DFT results

* hP12-tungsten diboride in P63/mmc, point defect Co_W, 1 in 16: DFT (PBEsol) (remark: doubtful) substitutional energy 1.18 eV
* Mg7NiO8 in P4/mmm, point defect Cu_Mg (site 3 of 4), 1 in 28: DFT (r2SCAN) (remark: doubtful) lattice constant a 4.210 Å, length of lattice vector c 8.361 Å, mean dopant-site bond length (CN = 6) 2.125 Å, per-atom volume change ΔV/V_0 -0.006 %
* Mg2Rh3In in Cmmm: DFT (PBEsol) lowest optical phonon frequency at Γ (imaginary shown as negative) 79.41 1/cm
* W2VSnS8 in Imm2: MACE-MPA-0 (machine-learned potential) (remark: doubtful: it includes the strain energy of another functional's geometry) formation enthalpy -0.54 eV/atom